First-principles data

optB88-vdW on rev-vdW-DF2 geometries run on bare Ni(111), ordered monolayer of the carboxylic acid C11H5F17O2 (R-COOH → RCOO* + ½ H2, R = 1H,1H,2H,2H-perfluorodecyl), 2.75 molecules per nm², 1 per cell (remark: not checked against measurements; uncertain by about 0.2 μB) finished: change in spin moment of the ferromagnetic slab upon adsorption = 0.0 μB per molecule
BEEF-vdW on rev-vdW-DF2 geometries run on bare Co(0001) substrate, ordered monolayer of the alcohol C10H5F17O (R-OH → RO* + ½ H2, R = 1H,1H,2H,2H-perfluorodecyl), molecules packed at 3.81 per nm², 2 to a cell (remark: not checked against measurements; uncertain by about 0.2 μB) finished: change in spin moment of the ferromagnetic slab upon adsorption = 0.0 μB per molecule